Within r2SCAN+rVV10, SiMe3(NMe2) adsorbed on fluorinated anatase TiO2(101), with 5.2 terminal F and 5.2 bridging F per nm² (coverage 0.86 × 10¹⁴ cm⁻², molecular state) (remark: the gap nearly closes, so it's sensitive to the cell and method) is found to have a net Bader charge of the adsorbate of 0.55 e, a change in vacuum level on adsorption of -1.83 eV and an absolute Hirshfeld spin moment of the adsorbate of 0.52 μB.